DFT results

| Compound | Space group | System | Functional | Remark | Result |
|---|---|---|---|---|---|
| Rh₃V | Pm-3m | +1.6% equibiaxial strain in (001), other strain components zero | r2SCAN | doubtful: the average over energy may be far from the value at the Fermi level itself, and can even change the other way | density of states N(E) averaged over approximately E_F ± 0.2 eV 0.585 states/eV per atom |
| Cr₂SrKRbO₈ | R3m | under biaxial strain of +3% in the (0001) plane | PBEsol | - | mean atomic volume 15.9 A^3/atom |
| rock-salt YAs | Fm-3m | - | PET-MAD-S 1.6 (machine-learned potential) | - | Voigt–Reuss–Hill shear modulus 52.70 GPa; E_VRH 128.2 GPa; elastic constant C11 180.3 GPa; elastic constant C12 23.00 GPa; elastic constant C44 40.09 GPa; ν_VRH 0.217 |
| ZnMg₃O₄ | Cmmm | constrained to the Mg₃MnO₄ lattice | r2SCAN | - | bulk modulus 151 GPa |
| SnSiAs₂ | I-42d | - | LDA | - | enthalpy of formation 0.09 eV atom⁻¹ |
| Rh₄FeZr | F-43m | - | GAM | - | mean atomic volume 16.1 A^3/atom |
| AlK₃F₆ | I4/mmm | - | HSE06 | - | calculated electronic band gap 7.65 eV |
| NbTi3P2 | I4mm | - | r2SCAN | - | enthalpy of formation -1.07 eV atom⁻¹ |
| kotulskite (PdTe) | - | - | PBEsol | - | density of states N(E) averaged over approximately E_F ± 0.2 eV 0.494 states/eV per atom; mean Fermi speed 6.050 10⁵ m/s |
| Ir₄La₂GeSi₃ | P-4m2 | - | LAK | doubtful | density of states N(E) averaged over approximately E_F ± 0.2 eV 0.520 states/eV per atom |
| CuCsAs | C2/m | -1.5% equibiaxial strain in (100), other strain components zero | r²SCAN+D3(BJ) | - | density of states N(E) averaged over approximately E_F ± 0.2 eV 0.601 states/eV per atom |
| Tl₄Fe₃Mn₂ | P-3m1 | at p = 12 GPa | r2SCAN | - | mean atomic volume 16.1 A^3/atom |